r2SCAN predicts that HfZrSn (I4mm) (on the lattice of HfNbSn) has a density of electronic states g(E) within roughly 0.2 eV on either side of the Fermi level of 0.476 states/eV per atom, a mean carrier speed at the Fermi energy of 3.285 10⁵ m/s, a direction-averaged ω$_p$ of 2.701 eV, an intraband plasma frequency ω$_p$ (E ∥ ab) of 2.305 eV, a c-axis unscreened plasma energy of 3.354 eV and an orientation-averaged ρλ product of 30.42 10⁻¹⁶ Ω m². HSE06+D3(BJ) gives TiPt2Se3Te3 (P3m1) a density of electronic states g(E) within roughly 0.2 eV on either side of the Fermi level of 0.183 states/eV per atom.